Computed values

Task: estimate the DFT-PBEsol result for tetragonal intermetallic VZn2Al (P4/mmm) (biaxially strained by -1% in the (100) plane).
Answer: density of states within about 0.2 eV of the Fermi level 0.326 states/eV per atom, mean Fermi velocity 4.504 10⁵ m/s, energy relative to the unstrained cell 2.810 meV/atom and mean in-plane stress, positive in tension -2.792 GPa

Task: estimate the revPBE result for hexagonal GeSi (P6_3/mmc).
Answer: density of states within about 0.2 eV of the Fermi level 0.364 states/eV per atom and mean Fermi velocity 11.05 10⁵ m/s

Task: estimate the DFT-PBE result for rock-salt ErS (uniaxially strained by +1.2% along [001]) (remark: not the ground state).
Answer: density of states within about 0.2 eV of the Fermi level 3.631 states/eV per atom, mean Fermi velocity 0.602 10⁵ m/s, spin polarisation near the Fermi level -94.28 %, largest spin moment on one atom 2.299 μB, energy relative to the unstrained cell 1.589 meV/atom and uniaxial stress, positive in tension 2.013 GPa

Task: estimate the SCAN result for a 2D sheet of Bi2GeS4 (constrained to the GeBi2Se4 lattice).
Answer: density of states within about 0.2 eV of the Fermi level 0.219 states/eV per atom

Q: What does DFT-PBEsol give for Fe2CoNi2 (R-3m) (+1.5% biaxial strain in the (0001) plane, other dimensions held)?
A: The density of states within about 0.2 eV of the Fermi level is 1.113 states/eV per atom, the spin polarisation near the Fermi level is -64.37 %, the largest spin moment on one atom is 2.454 μB, the energy relative to the unstrained cell is 7.186 meV/atom and the mean in-plane stress, positive in tension is 7.221 GPa.

Q: What does LAK give for B2 AgZn?
A: The density of states within about 0.2 eV of the Fermi level is 0.248 states/eV per atom and the mean Fermi velocity is 14.86 10⁵ m/s.

Task: estimate the DFT-PBE result for monoclinic zirconium titanium platinum silicide ZrTi2PtSi4 (Pm).
Answer: density of states within about 0.2 eV of the Fermi level 0.577 states/eV per atom

Task: estimate the DFT-PBEsol result for rhombohedral indium gallium arsenide InGaAs2 (R-3m).
Answer: density of states within about 0.2 eV of the Fermi level 0.536 states/eV per atom, Drude plasma energy (mean over directions) 7.499 eV, Drude plasma energy (in the basal plane) 7.486 eV, Drude plasma energy (along c) 7.525 eV, resistivity times mean free path, ρλ (mean over directions) 8.374 10⁻¹⁶ Ω m² and resistivity times mean free path, ρλ (in the basal plane) 8.344 10⁻¹⁶ Ω m²

Q: What does DFT-PBE give for rhombohedral Bi2ClSb (R-3m)?
A: The density of states within about 0.2 eV of the Fermi level is 0.636 states/eV per atom and the mean Fermi velocity is 6.881 10⁵ m/s.

Task: estimate the DFT-PBEsol result for NbTiCSi (P4/mmm) (at 3 GPa).
Answer: density of states within about 0.2 eV of the Fermi level 0.441 states/eV per atom and mean Fermi velocity 4.867 10⁵ m/s

Q: What does DFT-PBEsol give for AgNiAsBr (R3m)?
A: The density of states within about 0.2 eV of the Fermi level is 0.659 states/eV per atom and the mean Fermi velocity is 3.286 10⁵ m/s.

Task: estimate the optB86b-vdW result for bcc Mo.
Answer: density of states within about 0.2 eV of the Fermi level 0.631 states/eV per atom, shear modulus (Hill average) 120.9 GPa, Young's modulus (Hill average) 315.8 GPa, elastic constant C11 476.7 GPa, elastic constant C12 169.6 GPa and elastic constant C44 102.9 GPa
As measured, Mo (Im-3m) has a shear modulus of 125 GPa (polycrystal, 293 K), a Young's modulus of 320 GPa (fiber), a C11 of 441.6 GPa (single crystal), a C12 of 176 GPa (single crystal, 293 K, ultrasonic) and a C44 of 110 GPa (single crystal, 293 K, ultrasonic).

Q: What does r²SCAN+D4 give for tetragonal Ag4CCd2S2 (P4/mmm) (at 1.5 gigapascals) (remark: doubtful)?
A: The density of states within about 0.2 eV of the Fermi level is 0.337 states/eV per atom.

Q: What does DFT-PBEsol give for rhombohedral palladium gallium bismuth sulfide Pd3GaBiS2 (R-3m) (biaxially strained by +1.5% in the (10-10) plane)?
A: The density of states within about 0.2 eV of the Fermi level is 0.424 states/eV per atom.

Q: What does DFT-PBEsol give for orthorhombic intermetallic YNbCoAu (Amm2)?
A: The density of states within about 0.2 eV of the Fermi level is 0.523 states/eV per atom and the mean Fermi velocity is 3.440 10⁵ m/s.

Task: estimate the DFT-PBE result for tetragonal rubidium molybdenum ruthenium arsenide RbMoRuAs2 (I-4m2) (uniaxially strained by +0.8% along [110]).
Answer: density of states within about 0.2 eV of the Fermi level 0.610 states/eV per atom, energy relative to the unstrained cell 0.150 meV/atom and uniaxial stress, positive in tension 0.435 GPa

Q: What does DFT (LDA) give for TaPtS4 (P2/m)?
A: The density of states within about 0.2 eV of the Fermi level is 0.549 states/eV per atom.

Task: estimate the revPBE result for CaCo2Ge2 (I4/mmm) (on the lattice of CaPd2Ge2).
Answer: density of states within about 0.2 eV of the Fermi level 0.643 states/eV per atom, spin polarisation near the Fermi level 7.84 % and largest spin moment on one atom 0.576 μB

Task: estimate the DFT-r2SCAN result for orthorhombic PtSi (Pnma) (biaxially strained by +2% in the (001) plane).
Answer: density of states within about 0.2 eV of the Fermi level 0.223 states/eV per atom, energy relative to the unstrained cell 10.20 meV/atom and mean in-plane stress, positive in tension 5.205 GPa

Task: estimate the revTPSS result for monoclinic lanthanum niobium sulfide LaNbS4 (Cm) (remark: doubtful).
Answer: density of states within about 0.2 eV of the Fermi level 0.284 states/eV per atom

Q: What does PW91 give for monoclinic platinum nickel germanide PtNi3Ge4 (Pm)?
A: The density of states within about 0.2 eV of the Fermi level is 0.358 states/eV per atom.

Q: What does DFT-PBEsol give for cubic Te (Pm-3m)?
A: The density of states within about 0.2 eV of the Fermi level is 0.541 states/eV per atom, the mean Fermi velocity is 16.17 10⁵ m/s and the elastic constant C44 is 1.37 GPa.

Q: What does optB86b-vdW give for monoclinic GaInNSb (Cm) (constrained to the InAlNSb lattice) (remark: doubtful)?
A: The density of states within about 0.2 eV of the Fermi level is 0.237 states/eV per atom.

Task: estimate the DFT-PBE result for orthorhombic iron nickel boride Fe3NiB2 (Fmm2).
Answer: density of states within about 0.2 eV of the Fermi level 0.702 states/eV per atom, spin polarisation near the Fermi level -15.09 % and largest spin moment on one atom 2.022 μB

Q: What does optB88-vdW give for hexagonal ruthenium lead germanide Ru6PbGe (P-6m2)?
A: The density of states within about 0.2 eV of the Fermi level is 1.865 states/eV per atom, the spin polarisation near the Fermi level is -0.19 % and the largest spin moment on one atom is 0.055 μB.

Task: estimate the DFT (LDA) result for cubic nickel titanium antimonide NiTiSb (F-43m).
Answer: density of states within about 0.2 eV of the Fermi level 1.233 states/eV per atom and mean Fermi velocity 2.289 10⁵ m/s

Task: estimate the DFT-PBE result for monoclinic GePt3Si3Ti (Pm) (uniaxially strained by -1% along [010]).
Answer: density of states within about 0.2 eV of the Fermi level 0.550 states/eV per atom

Q: What does DFT-PBEsol give for cubic intermetallic Ti2MoPt (Fm-3m) (remark: doubtful)?
A: The density of states within about 0.2 eV of the Fermi level is 0.347 states/eV per atom.

Task: estimate the DFT-r2SCAN result for orthorhombic intermetallic CoAgSn2 (Pmn2_1) (constrained to the CoAgGe2 lattice).
Answer: density of states within about 0.2 eV of the Fermi level 0.308 states/eV per atom

Q: What does DFT-r2SCAN give for cubic beryllium silicide Be2Si (Fm-3m) (+1% (001) biaxial strain, out-of-plane dimension fixed)?
A: The density of states within about 0.2 eV of the Fermi level is 0.121 states/eV per atom, the energy relative to the unstrained cell is 1.644 meV/atom and the mean in-plane stress, positive in tension is 2.161 GPa.

Task: estimate the DFT-PBEsol result for NiFe (R-3m) (+1.5% biaxial strain in the (0001) plane, other dimensions held).
Answer: density of states within about 0.2 eV of the Fermi level 0.913 states/eV per atom, mean Fermi velocity 3.413 10⁵ m/s, spin polarisation near the Fermi level -56.48 %, largest spin moment on one atom 2.479 μB and mean in-plane stress, positive in tension 6.507 GPa
Experiment gives unstrained Fe0.5Ni0.5 (alloy, Fm-3m) an ordered moment of 2.54 μB (single crystal, for Fe, 300 K, disordered, neutron scattering).

Q: What does DFT-PBE give for hexagonal PbSiTi2 (P-6m2) (biaxially strained by -0.5% in the (0001) plane)?
A: The density of states within about 0.2 eV of the Fermi level is 0.574 states/eV per atom, the energy relative to the unstrained cell is 0.384 meV/atom and the mean in-plane stress, positive in tension is -0.567 GPa.